Calculated properties

Task: estimate the PBEsol result for the (010) facet of monoclinic PtNiGe2 [P21/m] (3.6 Å slab).
Answer: E_vac − EF 4.9 eV

Q: What does vdW-DF-C09 give for neutral V_B (8-fold site) in orthorhombic LaB4C2 [Amm2] (28 atoms/cell) (remark: doubtful)?
A: The density of states N(E) averaged over approximately EF ± 0.4 eV is 0.099 states/eV per atom.

Task: estimate the PET-OMAD-S (machine-learned potential) result for the (11-20) facet of wurtzite zinc telluride [P63mc] (4.2 Å slab).
Answer: surface energy 0.3 J/m2
Measurements on ZnTe (F-43m) find a surface energy of 0.56 J/m² ((110) face, fracture energy, fracture experiments).

Task: estimate the PBE+D3(BJ) result for InTe [P-6m2].
Answer: lattice parameter along the a axis 4.307 Å, cell parameter along the c axis 17.31 Å, theoretical density 5.790 g/cm³, average nearest-neighbor distance ⟨dNN⟩ 2.814 Å and mean interlayer d-spacing 8.657 Å
Experiment gives InTe (I4/mcm) a density of 6.29 g/cm³ (298 K).